DFT results

Crystal  Space group  Theory  Calculated E_g^dir [eV]
PdSBr  C2/m  HSE06 hybrid DFT  1.97